First-principles data

r²SCAN run on CoPt4Cu3 (I4/mmm, tetragonal) finished: calculated Eg = 0.00 eV
HSE06 run on MgSc2Fe (P4/mmm, tetragonal), -2% biaxial strain in the (001) plane (remark: without LO-TO splitting) finished: highest optical phonon frequency at Γ = 294 1/cm
PBEsol run on FeNi2Au (R-3m, rhombohedral), +0.75% biaxial strain in the (0001) plane finished: mean atomic volume = 12.7 Å3/atom
HSE06+D3(BJ) run on B3N2P (Fmm2, orthorhombic), at 1 GPa finished: calculated Eg = 1.08 eV